Formula; Case; Theory; Remark; Electron injection barrier shift (positive = EWF increase) [eV]
F on O's site in a stack of orthorhombic Hf0.5Zr0.5O2 between W(001) electrodes with 6.0 more O per nm²; distance to the outermost electrode plane 2.4 Å, interface 1, neighbours: 1 W, 2 Zr, sheet density 7.5×10¹³ cm⁻²; LAK; "one site in one model; only its sign was checked against measurements"; -0.08
N on O's site in a stack of monoclinic HfO2(010) between TiN(001) electrodes; 4.3 Å from the electrode's outer plane at interface 1, in the monoclinic HfO2, at a site bonded to 3 Hf, 9.4×10¹³ per cm²; HSE06; "one site in one model; includes another atom's leaving its site; includes a wider rearrangement of the stack; another form of the defect shifts it differently; only its sign was checked against measurements"; 0.11
C_i in a stack of amorphous Al2O3 between Mo(110) electrodes at 6.2 excess O per square nanometre; in the terminating plane of the electrode at interface 1, density 8.9×10¹³ cm⁻²; HSE06; "one site in one model; only its sign was checked against measurements"; 0.19
F_O in orthorhombic Hf0.5Zr0.5O2 between TiN(111) electrodes with 5.6 extra O per nm²; 6.3×10¹³ defects/cm² in orthorhombic Hf0.5Zr0.5O2, on sites bonded to 2 Hf and 1 Zr, 3.8 Å from the electrode's outermost atomic layer at interface 1; LAK; "one site in one model; the oxide holds a little charge at the Fermi level; only its sign was checked against measurements"; -0.10
interstitial H in a stack of amorphous HfO2 and amorphous SiO2 between TiN(001) electrodes with 1.7 more O per nm²; 1.0 Å from the electrode's outer plane at interface 1 (with the amorphous HfO2), 8.6×10¹³ per cm²; r2SCAN; "one site in one model; only its sign was checked against measurements"; -0.06
O vacancy in a sandwich of monoclinic HfO2(001) between TaN(001) electrodes; distance to the outermost electrode plane 1.9 Å, interface 2, neighbours: 2 Hf, 1 Ta, sheet density 7.5×10¹³ cm⁻²; LAK; "one site in one model; includes another atom's leaving its site; only its sign was checked against measurements"; -0.06
interstitial-type O defect in an electrode/dielectric/electrode stack of Pt(111) and amorphous HfO2; at a depth of 2.9 Å into the electrode from interface 1, 9.9×10¹³ cm⁻²; r2SCAN; "one site in one model; only its sign was checked against measurements"; 0.00